DFT results

According to r2SCAN on an unrelaxed geometry taken from a crystal, gaseous Co(tmeda)(C3H9SSi)2 (C3H9SSi has SMILES C[Si](C)(C)[S-]) (from the C2/c structure with 6 formula units per primitive unit cell) has an E(S = 1/2) − E(S = 3/2) of 67 kJ/mol and an E(S = 5/2) − E(S = 3/2) of 379 kJ/mol.